DFT results

Within LDA, GaN(10-10) surface (8.3 Å thin film) (remark: doubtful: it includes the strain energy of another functional's geometry) is found to have an E_surf of 2.05 J/m². Within PBE, ScAlO3(001) surface in C2/m (19.2 Å thin film) is found to have an E_surf of 0.91 J/m². Within WC, hexagonal close-packed Rh(0001) surface (8.7 Å thin film) (remark: doubtful: it includes the strain energy of another functional's geometry) is found to have an E_surf of 2.34 J/m². Within PW91, B2 YCu(110) surface (14.5 Å thin film) (remark: doubtful: it includes the strain energy of another functional's geometry) is found to have an E_surf of 1.27 J/m². Within PET-OMAD-S+D3(BJ) (machine-learned potential), monoclinic Ga2Se3(010) surface (6.0 Å thin film) is found to have an E_surf of 0.61 J/m². Within PBEsol, the (100) surface of KAg2AsO4 in I-42m (8.8 Å film) is found to have an E_surf of 0.30 J/m². The (110) surface of HfZrC2 in P4/mmm (9.3 Å film) was studied in MACE-MPA-0 (machine-learned potential), where its E_surf equals 2.04 J/m². Within r²SCAN, the (11-20) surface of NiTeSe in P3m1 (7.5 Å film) is found to have an E_surf of 0.64 J/m². Ga2AlNP2(010) surface in Cm (7.3 Å thin film) was studied in rSCAN (remark: doubtful: it includes the strain energy of another functional's geometry), where its E_surf equals 0.87 J/m². Within PBEsol, FeCoNi(11-20) surface in P3m1 (4.9 Å thin film) is found to have an E_surf of 2.68 J/m². TaP(110) surface in I41md (4.7 Å thin film) was studied in r²SCAN, where its E_surf equals 2.12 J/m². Si2N2O(010) surface in Cmc21 (5.5 Å thin film) was studied in vdW-DF-cx (remark: doubtful: it includes the strain energy of another functional's geometry), where its E_surf equals 2.35 J/m². Within PBEsol, Sc2Pt(001) surface in Pnma (8.3 Å thin film) (remark: doubtful: it includes the strain energy of another functional's geometry) is found to have an E_surf of 1.54 J/m². Within LDA, the (100) surface of Pt2Mo-type VNi2 in Immm (5.0 Å film) (remark: doubtful: it includes the strain energy of another functional's geometry) is found to have an E_surf of 3.26 J/m². Within r2SCAN+rVV10, the (110) surface of ZnSnSb2 in I-42d (4.4 Å film) (remark: doubtful: it includes the strain energy of another functional's geometry) is found to have an E_surf of 0.56 J/m². The (100) surface of Ru2GaP in P21 (9.5 Å film) was studied in PBE, where its E_surf equals 1.89 J/m². Within PET-OMAD-S (machine-learned potential), the (010) surface of ZrTiSi4 in Amm2 (5.4 Å film) is found to have an E_surf of 2.07 J/m². Measurements on Pd (fcc, Fm-3m) find a mean surface energy of 2.1 J/m². Within PBE, Pd(111) surface (4.5 Å thin film) is found to have an E_surf of 1.35 J/m². The (010) surface of Hg3ZnSe2Te2 in Cm (6.6 Å film) was studied in WC (remark: doubtful: it includes the strain energy of another functional's geometry), where its E_surf equals 0.30 J/m². Within MACE-MPA-0 (machine-learned potential), LaNi2Ge2(100) surface in I4/mmm (8.3 Å thin film) is found to have an E_surf of 1.16 J/m². Within RPBE, the (100) surface of ZrTiSi2 in Pmn21 (7.5 Å film) (remark: doubtful: it includes the strain energy of another functional's geometry) is found to have an E_surf of 1.66 J/m². Within PW91, ordered Sn0.5Ge0.5O2(010) surface in Cmmm (13.3 Å thin film) (remark: doubtful: it includes the strain energy of another functional's geometry) is found to have an E_surf of 0.92 J/m². Within r²SCAN, RhCo4(110) surface in I4/m (7.9 Å thin film) (remark: doubtful: it includes the strain energy of another functional's geometry) is found to have an E_surf of 2.59 J/m². Within PBEsol, Ag2NiSn(100) surface in P4/nmm (8.4 Å thin film) is found to have an E_surf of 1.07 J/m². Within r2SCAN+SOC, SrCu2Sb2(110) surface in P4/nmm (9.0 Å thin film) (remark: doubtful: it includes the strain energy of another functional's geometry) is found to have an E_surf of 0.65 J/m². The (110) surface of VCoSi in F-43m (9.5 Å film) was studied in PET-OMat-S (machine-learned potential), where its E_surf equals 2.52 J/m². Within MACE-MPA-0 (machine-learned potential), Al2S3(0001) surface in R-3c (5.4 Å thin film) is found to have an E_surf of 0.46 J/m². Ta3N5(001) surface in Cmcm (10.2 Å thin film) was studied in PBEsol, where its E_surf equals 1.88 J/m². Sn4As3(10-11) surface in R-3m (7.2 Å thin film) was studied in r²SCAN (remark: doubtful: it includes the strain energy of another functional's geometry), where its E_surf equals 0.50 J/m². A (001)-oriented surface of manganosite (MnO) (8.7 Å thin film) was studied in rigid-ion Morse (force field) (remark: not the ground state), where its E_surf equals 0.96 J/m². ordered AlP0.5As0.5(11-20) surface in R3m (5.9 Å thin film) was studied in LDA (remark: doubtful: it includes the strain energy of another functional's geometry), where its E_surf equals 1.03 J/m². Within EAM (force field), CoPtNi(100) surface in Imm2 (5.3 Å thin film) is found to have an E_surf of 2.60 J/m².